Compound	Method	d_NN(Ir) at the step foot [angstrom]	Bader charge at the foot of the step [e]	Hirshfeld local magnetic moment magnitude at the bottom of the step [μB]
isolated Ti adatom at a close-packed step edge of Ir(100)	r2SCAN+rVV10	2.47	1.47	0.00